Crystal  Case  Method  Remark  ¹⁷O quadrupole coupling C_Q (eQV_zz/h) [MHz]
a-InGaZnO$_4$ model prepared by cooling at 270 K/ps  O atom (bonded to 2 In and 1 Ga; 3.42 Å from the defect) at an O vacancy (charge 0; the missing O was bonded to 1 In, 1 Ga and 1 Zn; nearest metals Ga at 1.6 Å, In at 2.4 Å, Zn at 2.5 Å, Zn at 2.8 Å and In at 3.0 Å)  LAK on r²SCAN geometries  such values missed their lab check; a learned potential made the glass; it may ionize in a larger cell  5.04
amorphous In-Ga-Zn oxide (In:Ga:Zn = 4:1:1)  O atom (bonded to 1 In, 1 Ga and 1 Zn at 1.84 to 2.15 Å), defect-free, quenched sample 4  LAK on r²SCAN geometries  such values missed their lab check; a learned potential made the glass  5.91